Simulation summary

With PET-OMat-S (machine-learned potential), we obtain for ScTa2VRu4 [#123] a mixing enthalpy with respect to P4/mmm ScV3Ru4 and P4/mmm ScTa3Ru4 of -0.284 meV/atom.